Calculated properties

formula & symmetry & system & functional & remark & result \\
\hline
rhombohedral Al1 Ga1 In2 O6 & R3 & - & DFT (PBE) & - & formation energy -1.91 eV per atom \\
CaF2-type cobalt disilicide (110) surface & - & t_film = 3.8 Å & SevenNet-l3i5 (machine-learned potential) & - & surface energy 1.71 J/m² \\
HfZrSi2O8 & I-4m2 & B substituting for Si (site 1 of 2), 1 in 6 & DFT (PBE) & doubtful: it includes the strain energy of another functional's geometry & substitution energy 3.71 eV \\
monoclinic Ga1 In1 Se2 & P2/m & - & SevenNet-l3i5 (machine-learned potential) & - & elastic Debye temperature 213.0 K \\
rhombohedral tantalum(IV) sulfide & R-3m & 2D sheet, 3 layers thick & vdW-DF2 & - & calculated band gap 0.00 eV \\
Ti4NbN5 & C2/m & neutral N vacancy (next to 1 Nb and 5 Ti), 30-atom cell & DFT (PBE) & - & mean outward shift of the defect site's first shell of neighbours 0.078 Å; largest shift of a host atom 0.092 Å \\
monoclinic Al1 Ga3 In2 P6 & Pm & - & optB88-vdW & doubtful: it includes the strain energy of another functional's geometry & formation energy -0.38 eV per atom \\
monoclinic Ag1 I4 In1 & P2/m & 2D sheet, 1 monolayer & r2SCAN meta-GGA & - & calculated smallest direct gap 1.203 eV \\
orthorhombic Mo1 Nb1 W1 (010) surface & Fmm2 & t_film = 11.3 Å & DFT (PBEsol) & - & surface energy 3.07 J/m² \\
triclinic Al1 Ga3 In2 Sb6 & P1 & neutral In vacancy (site 2 of 2), 24-site supercell, all Δμ = 0 relative to the elemental phases & DFT (PBE) & doubtful & formation energy 1.99 eV \\
B27-titanium monoboride & - & neutral interstitial O, 32 atoms per supercell & DFT (PBE) & - & density of states within about 0.4 eV of the Fermi level 0.492 states/eV per atom \\
monoclinic Lu4 O5 S1 & C2 & - & DFT (PBEsol) & - & mean electron effective mass 0.36 electron masses \\